Calculated properties

1. Ga4PBi2Sb (space group I-42m), +1.5% strain applied along the [001] axis: PET-MAD-S 1.6 (machine-learned potential) cell volume per atom 28.1 Å³ per atom
2. ordered Sn0.25Ge0.75Te (space group Pm): rev-vdW-DF2 cell volume per atom 29.0 Å³ per atom